Computed values

Calculations on ZrVCu₂Ga₄ [P4mm] (+3% uniaxial strain along [100], other dimensions held) with HSE12s yield an electronic DOS in a window of about ±0.2 eV centered on the Fermi energy of 0.409 states/eV per atom. As measured, unstrained BiFeO3 (R3c) has a density of 8.4 g/cm³. Calculations on tetragonal BiFeO₃ (+3% uniaxial strain along [100]) with r2SCAN+rVV10 yield a c-axis length of 4.630 Å, a calculated density of 7.969 g cm⁻³, a nearest-neighbor distance averaged over all atoms of 1.984 Å, a minimum first-shell coordination distance d_min of Fe of 1.830 Å, a longest Fe bond length in the first coordination shell of 2.007 Å and a mean lateral strain ε_lat of -1.112 %. With LAK, we obtain for GaSiO3 [P-31m] (+2.25% shear strain between [1-100] and [0001]) (remark: doubtful: the cell may not be fully relaxed) a CBM effective mass of 0.41 m0. Calculations on AuCd₂SnBi [P3m1] with WC yield a volume per atom of 25.6 A^3/atom. Calculations on TiSTe [P3m1] with r²SCAN yield an electronic DOS in a window of about ±0.2 eV centered on the Fermi energy of 0.380 states/eV per atom. Calculations on SO₃ [P2₁/c] with DD-RSH-CAM yield a photon energy at which the absorption coefficient reaches 10 μm⁻¹ of 11.60 eV, a power reflection coefficient at 589 nm of 4.379 %, a RI at 589 nm of 1.529, an extinction coefficient κ (λ = 589 nm) of 0.000, a RI at 193 nm of 1.599 and an extinction coefficient κ (λ = 193 nm) of 0.000. Calculations on ZrTi₂S [Cmcm] with GGA-PBEsol yield a lowest optical-branch frequency at the BZ center (negative for an imaginary mode) of 122.5 1/cm. Calculations on AuCu2Al [P4/mmm] with GGA-PBEsol yield a calculated bandgap energy of 0.00 eV. With MACE-MPA-0 (machine-learned potential), we obtain for Zn₂Ge [Fm3̄m] a formation energy per atom of 0.06 eV atom⁻¹. With r2SCAN+rVV10, we obtain for CrBrI₂ [Cmcm] (remark: not the ground state) a calculated bandgap energy of 1.03 eV. Calculations on Y₂Se₃ [P3̄m1] with GGA-PBEsol yield an elastic modulus C33 of 68.47 GPa, an elastic modulus C44 of 38.04 GPa, a Poisson's ratio (Hill) of 0.389, a longitudinal sound velocity v_l (polycrystalline) of 3.871 km/s, a S-wave velocity of the polycrystalline material of 1.648 km/s and a θ_D from elastic constants of 187.7 K. With PBEsol+DMFT, we obtain for CuPbF6 [P3] a long-time d-shell moment in the paramagnet (maximum over sites) of 0.934 μ_B and a highest instantaneous on-site magnetic moment of the d electrons of 0.986 μ_B.